Crystal & Symmetry & Functional & Result \\
\hline
C$_{11}$H$_{16}$N$_{2}$O$_{5}$S & P$\bar{1}$ & r²SCAN+rVV10 & electrons per atom (filled shells, C 2p) 2.8; band centre from the valence band top (filled shells, C 2p) -4.88 eV; electrons per atom (filled shells, H 1s) 0.6; band centre from the valence band top (filled shells, H 1s) -5.40 eV; electrons per atom (filled shells, O 2p) 4.6; band centre from the valence band top (filled shells, O 2p) -3.34 eV \\
C10H15NO2 & P-1 & r²SCAN+rVV10 & electrons per atom (filled shells, N 2p) 2.2; band centre from the valence band top (filled shells, N 2p) -7.56 eV \\
NiAs-type palladium antimonide & - & r2SCAN & electrons per atom (filled shells, Pd 4d) 9.3; band centre from the Fermi level (filled shells, Pd 4d) -3.63 eV; electrons per atom (filled shells, Sb 5s) 1.7; band centre from the Fermi level (filled shells, Sb 5s) -9.66 eV; electrons per atom (filled shells, Sb 5p) 3.2; band centre from the Fermi level (filled shells, Sb 5p) -3.65 eV \\
RhNiTiGe & I$\bar{4}$m2 & r2SCAN & electrons per atom (filled shells, Ge 4s) 1.4; band centre from the Fermi level (filled shells, Ge 4s) -10.02 eV; electrons per atom (filled shells, Ge 4p) 3.2; band centre from the Fermi level (filled shells, Ge 4p) -4.32 eV \\
KAgCoBr4 & I-4 & r²SCAN+U+rVV10 & electrons per atom (filled shells, Br 4p) 5.6; band centre from the valence band top (filled shells, Br 4p) -2.13 eV \\
Y2Ni2Pd & Immm & r2SCAN & electrons per atom (filled shells, Y 4d) 2.1; band centre from the Fermi level (filled shells, Y 4d) -2.34 eV; electrons per atom (filled shells, Ni 3d) 8.9; band centre from the Fermi level (filled shells, Ni 3d) -1.80 eV; electrons per atom (filled shells, Pd 4d) 9.3; band centre from the Fermi level (filled shells, Pd 4d) -3.19 eV \\
MgGa & Cmcm & r2SCAN & electrons per atom (filled shells, Ga 4s) 1.4; band centre from the Fermi level (filled shells, Ga 4s) -6.40 eV; electrons per atom (filled shells, Ga 4p) 3.0; band centre from the Fermi level (filled shells, Ga 4p) -2.73 eV \\
InAgLa$_{2}$ & P4/mmm & r2SCAN & electrons per atom (filled shells, La 5d) 2.2; band centre from the Fermi level (filled shells, La 5d) -1.67 eV; electrons per atom (filled shells, La 4f) 0.1; band centre from the Fermi level (filled shells, La 4f) -1.21 eV; electrons per atom (filled shells, Ag 4d) 9.7; band centre from the Fermi level (filled shells, Ag 4d) -5.00 eV \\
Nb5CrRu10B4 & P4/m & r2SCAN & electrons per atom (filled shells, B 2p) 2.4; band centre from the Fermi level (filled shells, B 2p) -4.64 eV \\
Ba3Ga2SnGe & Imm2 & r2SCAN & electrons per atom (filled shells, Ge 4p) 3.6; band centre from the Fermi level (filled shells, Ge 4p) -1.72 eV \\
Cr$_{4}$NbZr & F$\bar{4}$3m & r2SCAN & electrons per atom (filled shells, Zr 4d) 3.0; band centre from the Fermi level (filled shells, Zr 4d) -2.09 eV; electrons per atom (filled shells, Nb 4d) 4.2; band centre from the Fermi level (filled shells, Nb 4d) -2.08 eV; electrons per atom (filled shells, Cr 3d) 5.2; band centre from the Fermi level (filled shells, Cr 3d) -1.87 eV \\
AuCuLa & P$\bar{6}$m2 & r2SCAN & electrons per atom (filled shells, Au 5d) 9.6; band centre from the Fermi level (filled shells, Au 5d) -5.12 eV \\